DFT results

Within r2SCAN+rVV10, a free-standing (111) slab of polar orthorhombic (Pca21) HfO2 with 5 cation layers (polar axis along c, 1×2 supercell, 1 O²⁻ transferred from the negative to the positive surface per 90 Å²) (remark: not checked against measurements) is found to have an in-plane surface stress τ in the direction of the 7.11 Å cell vector (positive in tension) of 4.30 N/m, a surface stress in the in-plane direction orthogonal to the 7.11 Å edge of the surface cell (positive values tensile) of 2.91 N/m and a surface shear stress magnitude along the 7.11 Å cell vector of 0.06 N/m.